Calculated properties

According to r²SCAN+rVV10, Ba₃I₂Pb [C2/c, monoclinic] has a states at Fermi level with spin-orbit coupling of 0.13 per eV per atom.
According to r²SCAN+rVV10, AgBa₂Bi₄Mg₃ [P4̄m2, tetragonal] has a states at Fermi level with spin-orbit coupling of 0.23 per eV per atom.
According to r²SCAN+rVV10, Bi₂Eu₄O [I4/mmm, tetragonal] has a states at Fermi level with spin-orbit coupling of 0.14 per eV per atom.
According to r²SCAN, Ba₂LiPb₆ [Fm3̄m, cubic] has a states at Fermi level with spin-orbit coupling of 0.42 per eV per atom.
At the r²SCAN level, Ir₂K₃MgO₉ [P6₃/mmc, hexagonal] shows a states at Fermi level with spin-orbit coupling of 0.18 per eV per atom.
At the r²SCAN level, FeMn₂Sn₃ [Cmmm, orthorhombic] shows a states at Fermi level with spin-orbit coupling of 0.38 per eV per atom.
According to r²SCAN, PbMo6S8 [R-3] has a states at Fermi level with spin-orbit coupling of 0.43 per eV per atom.
According to r²SCAN+rVV10, Ba6IrTe2I3 [C2/m] has a states at Fermi level with spin-orbit coupling of 0.31 per eV per atom.
At the r²SCAN+rVV10 level, BiPoBr [P3m1] shows a states at Fermi level with spin-orbit coupling of 0.015 per eV per atom.
At the r²SCAN level, Ir₂O₇Sc₂ [Fd3̄m, cubic] shows a states at Fermi level with spin-orbit coupling of 0.29 per eV per atom.
At the r²SCAN level, Ir₂La₄Sb [Cmcm, orthorhombic] shows a states at Fermi level with spin-orbit coupling of 0.76 per eV per atom.
According to r²SCAN+rVV10, AgBaBi [P6₃/mmc, hexagonal] has a states at Fermi level with spin-orbit coupling of 0.011 per eV per atom.
According to r²SCAN+rVV10, K2SnBi2 [C2/m] has a states at Fermi level with spin-orbit coupling of 0.09 per eV per atom.
At the r²SCAN+rVV10 level, SbTe [Imm2, orthorhombic] shows a states at Fermi level with spin-orbit coupling of 0.014 per eV per atom.
At the r²SCAN+rVV10 level, La4Bi3N2 [C2/m] shows a states at Fermi level with spin-orbit coupling of 0.42 per eV per atom.
At the r²SCAN level, Cs₂IrO₆Rb₃ [C2/m, monoclinic] shows a states at Fermi level with spin-orbit coupling of 0.27 per eV per atom.
According to r²SCAN, Ca2HgPb [Fm-3m] has a states at Fermi level with spin-orbit coupling of 0.04 per eV per atom.
According to r²SCAN, AlHfZn [Imma, orthorhombic] has a states at Fermi level with spin-orbit coupling of 0.52 per eV per atom.
At the r²SCAN level, Ag3Pd3IrO8 [C2/m] shows a states at Fermi level with spin-orbit coupling of 0.19 per eV per atom.
At the r²SCAN level, IrO₆Sr₂Zr [Fm3̄m, cubic] shows a states at Fermi level with spin-orbit coupling of 0.24 per eV per atom.
At the r²SCAN+rVV10 level, Bi₅CaLa₄ [Immm, orthorhombic] shows a states at Fermi level with spin-orbit coupling of 0.34 per eV per atom.
According to r²SCAN, AuInSr₃ [C2/m, monoclinic] has a states at Fermi level with spin-orbit coupling of 0.60 per eV per atom.
At the r²SCAN level, AcIrK₂O₆ [C2/m, monoclinic] shows a states at Fermi level with spin-orbit coupling of 0.41 per eV per atom.
According to r²SCAN, Ba5Si2Sb [I4/mcm] has a states at Fermi level with spin-orbit coupling of 0.02 per eV per atom.